At the EAM (force field) level, Co3Ni2 (R-3m) shows a bulk elastic modulus of 178 GPa.

According to r2SCAN+D3(BJ)-ATM, silicon on the zinc site (12-fold site) in Zr3Zn3N (Fd-3m) (1/12 substitution) has a ΔE_sub of -0.53 eV.

At the WC level, the (101) surface of AuAlS2 (P42/m) (16.7 Å film) shows a calculated lowest direct band-gap energy E_dir of 2.707 eV.

According to PBEsol, a neutral tantalum antisite on the arsenic site (next to 4 As, 4 Ta and 1 V) in TaVSi2As2 (P4mm) (supercell size: 24 atoms, reference: pure elements) has a formation energy of 3.13 eV.

According to HSE06, a (110)-oriented surface of CaLaPdAu (F-43m) (slab thickness = 12.7 Å) has a calculated VBM–CBM gap of 0.00 eV.

According to MACE-MPA-0 (machine-learned potential), Zr2MnRh (P4/mmm) has a single-crystal elastic constant C44 of 41.43 GPa, a Poisson's ratio (Hill) of 0.327, a longitudinal acoustic velocity (polycrystalline average) of 4.989 km/s, a transverse acoustic velocity v_T in polycrystalline form of 2.528 km/s and an elastic Debye temperature θ_D of 328.5 K.

According to HSE06, a neutral carbon antisite on the nitrogen site (next to 2 Cr and 4 Ti) in Ti4CrCN4 (C2/m) (supercell size: 30 atoms, reference: pure elements) (remark: not the ground state; doubtful: it includes the strain energy of another functional's geometry) has a formation energy of 1.69 eV.

At the HISS level, the (11-20) surface of La6RhCo2 (P-31m) (13.9 Å film) (remark: doubtful: it includes the strain energy of another functional's geometry) shows a surface energy per unit area of 0.85 J m-2.

According to HISS, a neutral N interstitial in SrMg6Al2 (P4/mmm) (72-atom cell) has a N(E) within ~0.4 eV of E_F of 0.368 states/eV per atom.

At the r2SCAN level, a neutral germanium vacancy (site 2 of 3) in La2PdCu3Ge4 (P-4m2) (supercell size: 30 atoms, reference: pure elements) shows a formation energy of 1.08 eV.

At the r2SCAN level, MnPdP (P31m) shows a cell parameter a of 6.153 Å and a unit cell dimension c of 3.723 Å.

According to r2SCAN, a sheet of SnSe2 has an IP of 6.36 eV.

At the mBJ level, arsenic on the sulfur site (site 3 of 3) in ordered SnS1.5Se0.5 (Cm) (x_As = 8.33%) shows a net magnetic moment of the simulation cell (spin only) of 1 μB and a maximum spin magnetic moment on a single atom of 0.288 μB.

According to PBEsol+DMFT, a (110)-oriented surface of Cr4SnS8 (F-43m) (slab thickness = 10.6 Å) has a max. long-lived d moment (PM state) of 3.246 μB and a largest equal-time local magnetic moment of any d shell of 3.474 μB.

At the mBEEF level, Se substituting for S (site 1 of 6) in NbWMoS6 (P3m1) (1 in 24) (remark: doubtful: it includes the strain energy of another functional's geometry) shows a ΔE_sub of 0.48 eV.

According to HSE06, a neutral sulfur vacancy (site 2 of 2) in BaCu2GeS4 (P3121) (supercell size: 24 atoms, reference: pure elements) (remark: doubtful: it includes the strain energy of another functional's geometry) has a formation energy of 2.02 eV.

According to PBEsol+DMFT, Nb substituting for Ti in ZrTiB4 (P6/mmm) (11.1% Nb) has a max. long-lived d moment (PM state) of 0.082 μB and a largest equal-time local magnetic moment of any d shell of 1.671 μB.

According to LDA, the (110) surface of MoFe2Al (Fm-3m) (10.2 Å film) (remark: not the ground state) has a N(E) within ~0.2 eV of E_F of 0.841 states/eV per atom and a maximum spin magnetic moment on a single atom of 0.000 μB.

According to r2SCAN, IrP2 (P21/c) has a min. internuclear distance of 2.224 Å.

At the PBEsol level, the (110) surface of NbMoGe4 (C2/m) (9.3 Å film) shows a N(E) within ~0.2 eV of E_F of 0.590 states/eV per atom.

According to SOGGA, a (11-20)-oriented surface of Fe5Ge (P-3m1) (slab thickness = 8.0 Å) has a magnetization M of 1.87 μB/atom.

At the LDA level, a (11-20)-oriented surface of Pb3Sn2STe4 (R3m) (slab thickness = 6.7 Å) shows an EA of 4.14 eV.

At the r2SCAN level, a neutral calcium antisite on the indium site in CaPd4In2Sn (R-3m) (supercell size: 32 atoms, reference: pure elements) (remark: doubtful) shows a formation energy of -0.24 eV.

According to HISS, a two-dimensional structure of ZrSn3S7Se (Pm) (number of layers: 1) has an IP of 7.17 eV.

According to r2SCAN, a (010)-oriented surface of RaAg2SiSe4 (I222) (slab thickness = 10.9 Å) has an IP of 5.08 eV.

According to r2SCAN+rVV10, a (11-20)-oriented surface of ordered ScSe0.5S0.5 (R3m) (slab thickness = 10.9 Å) has a N(E) within ~0.2 eV of E_F of 0.590 states/eV per atom.

At the PBEsol level, the (0001) surface of V2Mo2Al3 (R-3m) (6.1 Å film) shows a N(E) within ~0.2 eV of E_F of 0.990 states/eV per atom.

At the rVV10 level, Y substituting for Sr in SrPdAg4 (F-43m) (1 in 4) (remark: doubtful: it includes the strain energy of another functional's geometry) shows a ΔE_sub of -0.46 eV.

According to r2SCAN, a (11-20)-oriented surface of InGaTe (P3m1) (slab thickness = 4.2 Å) has a surface energy per unit area of 0.27 J m-2.

At the rVV10 level, Zr3S3Se2Te (P3m1) shows a bulk elastic modulus of 35 GPa.

According to HSE06, platinum on the zinc site (site 1 of 2) in 4H-ZnS (P63mc) (1/16 substitution) has a calculated widest gap in the density of states around E_F of 1.106 eV, a calculated E_LUMO − E_HOMO of 0.000 eV and a maximum spin magnetic moment on a single atom of 0.973 μB. Experiment gives undoped ZnS (4H, P63mc) a band gap of 3.85 eV.

According to PBEsol, Sc2Te3 (C2/m) has a ΔH_f of -1.23 eV/atom.